Calculated properties

With MACE-MPA-0 (machine-learned potential), we obtain for Hg$_2$SeTe in P3m1 (remark: without LO-TO splitting) a highest Γ-point phonon frequency of 137 cm^-1. With PBE0@PBE, we obtain for CdNa$_2$Se$_2$O$_6$ in R$\bar{3}$m a computed minimum direct band gap of 6.191 eV.